Simulation summary

formula & case & theory & remark & result \\
\hline
hydroxylated β-Ga2O3(010), with 5.8 terminal OH and 5.8 bridging OH per nm² & reaction O-GaEt2* + O3 → O-GaEt(CH2CH2-OOOH)* (oxidant's insertion; following O-H* + GaEt3 → O-GaEt2* + C2H6; the grafted Ga is bonded to one O and one OH of the surface), 1.37 nm² cell & HSE06-D3(BJ)//r2SCAN+rVV10 & not checked against measurements; a higher saddle may lie on the way; a lower path may exist; one determinant describes ozone poorly & ETS − E(separated reactants) 0.30 eV; barrier for the reverse reaction 2.47 eV \\
amorphous-phase GeS2 & reaction Ge-S + NH3 → Ge-NH2 + H-S of one molecule with one Ge-S bond, for one 2.42 Å Ge–S bond selected for low product energy, attacked Ge coordinated by 2 S, leaving S by 2 Ge, Ge–S–Ge angle 89° & PBE0-D3(BJ) on r2SCAN+rVV10 geometries & barely checked against measurements; a learned potential made the glass; probably about 0.2 eV too low, to judge by coupled cluster on molecules; the highest of 2 saddles; includes a lasting rearrangement of the glass & ETS (vs. free gas + empty glass) 0.29 eV \\
amorphous-phase GeSe2 & reaction Ge-Se + H2S → Ge-SH + H-Se of one molecule with one Ge-Se bond, at one 2.39 Å bond picked as typical, with the attacked Ge bonded to 4 Se, and the leaving Se to 1 Se and 1 Ge at an angle of 102° to the bond & rev-vdW-DF2 on r2SCAN+rVV10 geometries & barely checked against measurements; a learned potential made the glass; probably about 0.2 eV too low, to judge by coupled cluster on molecules; the highest of 3 saddles; includes a lasting rearrangement of the glass & ETS (vs. free gas + empty glass) 1.16 eV \\
amorphous TeO2 & reaction Te-O + H2O → Te-OH + H-O of one molecule with one Te-O bond, at one 2.02 Å bond picked as typical, with the attacked Te bonded to 4 O, and the leaving O to 2 Te at an angle of 119° to the bond & r2SCAN+rVV10 & barely checked against measurements; a learned potential made the glass; probably about 0.2 eV too low, to judge by coupled cluster on molecules; the attacked bond doesn't fully break & ETS (vs. free gas + empty glass) 0.87 eV; Ea (from the molecule's lowest state next to the bond) 0.83 eV \\